Formula & System & Theory & Remark & Result \\
\hline
clean m-HfO2(001) & etch step Cl2(g) → Cl (on 1 Hf and 1 O) + Cl (on 2 Hf) (Cl2 breaking its Cl-Cl bond), 1.06 nm² slab cell & r²SCAN+rVV10 & the saddle covers only a later part of the step; the saddle may be that of another motion; the surface is metastable, as it has a lower form & Cl-Cl distance at the transition state (a bond that the reaction breaks) 3.21 Å; lower bound on the transition state's imaginary frequency 71 cm-1 \\
monolayer MoSe2 & etch step Cl2(g) → Cl (held as an anion, near the surface but with no covalent bond to it) + Cl (on 1 Se) (Cl2 breaking its Cl-Cl bond), 1.51 nm² slab cell & r²SCAN+rVV10 & - & Cl-Cl distance at the transition state (a bond that the reaction breaks) 3.21 Å; lower bound on the transition state's imaginary frequency 91 cm-1 \\
H-Si(110) surface with each top Si atom singly terminated & etch step Cl2(g) → Cl (on a further Si) + Cl (on the site's own Si and its neighbour H), with the surface's Si-H (the named bond) parted (the first reaction of Cl2 near the Si-H end group's bond of (*Si)(*SiH)2SiH), A_cell = 1.25 nm² & r²SCAN+rVV10 & - & Cl-Cl distance at the transition state (a bond that the reaction breaks) 2.51 Å \\
Si0.5Ge0.5(100)-(2×1) with one Cl per dimer atom & etch step Cl2(g) → Cl (near the surface, with no covalent bond to it) + Cl (on a further Si), with none of the surface's bonds parted (the first reaction of Cl2 near the Si-Si back bond of (*Si)SiCl3; once the site has reacted with 2 Cl2), 1.22 nm² slab cell & r²SCAN+rVV10 & includes the strain of a crowded layer; one random arrangement of the alloy & Cl-Cl distance at the transition state (a bond that the reaction breaks) 2.44 Å; lower bound on the transition state's imaginary frequency 184 cm-1 \\